N on C's site near the interface of nitrided SiO2 on the polar faces of 4H-SiC, interface 1, nitrided SiO2 against the Si face ((0001)) of 4H-SiC, 1.4 Å into the 4H-SiC by HSE06 (remark: one site in one model; a metastable level; this method missed its lab check) → Et − Ev (0/-1), 4H-SiC 2.87 eV